Computed values

PBEsol gives W₂Al₂S₃O₅ (No. 1) a speed of sound (longitudinal, polycrystalline) of 5.885 km/s, a polycrystalline transverse sound velocity of 3.149 km/s and a Debye temperature derived from elastic moduli of 444.7 K. PBEsol predicts that Sc₃CoNiZn (No. 139) has a speed of sound (longitudinal, polycrystalline) of 5.498 km/s, a polycrystalline transverse sound velocity of 2.859 km/s and a Debye temperature derived from elastic moduli of 378.9 K. PET-MAD-S 1.6 (machine-learned potential) gives Cs₃KAu₄ (No. 221) a speed of sound (longitudinal, polycrystalline) of 1.855 km/s, a polycrystalline transverse sound velocity of 1.065 km/s and a Debye temperature derived from elastic moduli of 99.69 K. PET-OMat-S (machine-learned potential) gives MnCo₂In (No. 225) a speed of sound (longitudinal, polycrystalline) of 4.993 km/s, a polycrystalline transverse sound velocity of 2.613 km/s and a Debye temperature derived from elastic moduli of 367.3 K. PET-OMat-S (machine-learned potential) gives Ti3PbB (Pm-3m) a speed of sound (longitudinal, polycrystalline) of 5.432 km/s, a polycrystalline transverse sound velocity of 3.033 km/s and a Debye temperature derived from elastic moduli of 394.9 K. PBEsol predicts that Cu₃AsSe₃S (No. 160) has a speed of sound (longitudinal, polycrystalline) of 4.345 km/s, a polycrystalline transverse sound velocity of 1.972 km/s and a Debye temperature derived from elastic moduli of 243.1 K. SevenNet-0 (machine-learned potential) gives Ba3InO (Pm-3m) a speed of sound (longitudinal, polycrystalline) of 3.431 km/s, a polycrystalline transverse sound velocity of 1.693 km/s and a Debye temperature derived from elastic moduli of 174.6 K. PET-OMAD-S (machine-learned potential) gives half-Heusler ScPtSb (No. 216) a speed of sound (longitudinal, polycrystalline) of 4.354 km/s, a polycrystalline transverse sound velocity of 2.359 km/s and a Debye temperature derived from elastic moduli of 284.2 K.